Calculated properties

According to MACE-MPA-0 (machine-learned potential), Y<sub>3</sub>Au<sub>2</sub>Ga [P4/mmm, #123] has a heat of formation of -0.78 eV/atom. At the GAM level, sodium nitrite [Imm2, #44] shows a heat of formation of -0.82 eV/atom. In experiments on NaNO2 (Imm2), the formation enthalpy is -359.4 kJ/mol (298 K). At the HSE06 level, SrMoO4 [Cmcm] (remark: doubtful: it includes the strain energy of another functional's geometry) shows a heat of formation of -2.52 eV/atom. Measurements on SrMoO4 (tetragonal, I41/a) find a formation enthalpy of -1549.3 kJ/mol, or -2.6762 eV/atom (298 K). At the r²SCAN+D3(BJ)-ATM level, NbOClBr<sub>2</sub> [C2, #5] shows a heat of formation of -1.80 eV/atom. According to HSE06, ordered Hf<sub>0.5</sub>Ti<sub>1.5</sub>Ge [Fmm2, #42] has a heat of formation of -0.63 eV/atom. According to PET-OMAD-S (machine-learned potential), Sn<sub>8</sub>Si<sub>7</sub>C [R3m, #160] has a heat of formation of 0.30 eV/atom. According to r2SCAN, Ca<sub>2</sub>Pt<sub>3</sub>Sb [R-3m, #166] has a heat of formation of -0.97 eV/atom. At the r2SCAN level, quartz (silicon(IV) oxide) [P3<sub>2</sub>21, #154] shows a heat of formation of -3.06 eV/atom. Experiment gives SiO2 (P3221) a formation enthalpy of -911 kJ/mol (α-quartz, 298 K). At the r2SCAN level, gallium orthotantalate [Cmmm, #65] shows a heat of formation of -2.66 eV/atom. At the r2SCAN level, LaPdGaSn [R3m, #160] shows a heat of formation of -0.82 eV/atom. At the MACE-MPA-0 (machine-learned potential) level, Na<sub>2</sub>BaSnBr<sub>6</sub> [R3, #146] shows a heat of formation of -1.66 eV/atom. At the r²SCAN+SOC level, AuZn2Ga [P4/mmm] shows a heat of formation of -0.10 eV/atom. At the r2SCAN level, Ta4C [I41/amd] shows a heat of formation of -0.09 eV/atom. At the OFR2 level, La<sub>2</sub>ScZrP<sub>4</sub> [P2/m, #10] (remark: doubtful: it includes the strain energy of another functional's geometry) shows a heat of formation of -1.62 eV/atom. According to r2SCAN, BaRhZn<sub>2</sub> [R-3m, #166] has a heat of formation of -0.37 eV/atom. According to HSE06, TiNbTaC3 [Imm2] (remark: doubtful: it includes the strain energy of another functional's geometry) has a heat of formation of -0.87 eV/atom. At the r²SCAN+rVV10 level, TlSrBr<sub>3</sub> [R3c, #161] shows a heat of formation of -1.97 eV/atom. At the r2SCAN level, Ru<sub>2</sub>CuAl<sub>3</sub> [P4/mmm, #123] shows a heat of formation of -0.64 eV/atom. According to r2SCAN, Mn<sub>5</sub>HgS<sub>2</sub>Te<sub>4</sub> [P3m1, #156] (remark: not the ground state) has a heat of formation of -0.61 eV/atom. According to PET-MAD-S 1.6 (machine-learned potential), TiMo<sub>2</sub>Pt [Ama2, #40] has a heat of formation of -0.38 eV/atom. At the SevenNet-l3i5 (machine-learned potential) level, Cs<sub>2</sub>ZnCl<sub>5</sub> [P4/mmm, #123] shows a heat of formation of -1.41 eV/atom. At the r2SCAN level, La2SeSHF [P3m1] (1 + 1 superlattice) shows a heat of formation of -2.60 eV/atom. According to WC, Hg4SSe3 [Cm] (remark: doubtful: it includes the strain energy of another functional's geometry) has a heat of formation of -0.21 eV/atom. According to MACE-MPA-0 (machine-learned potential), Pd<sub>3</sub>PtSi<sub>2</sub> [I-42d, #122] has a heat of formation of -0.67 eV/atom.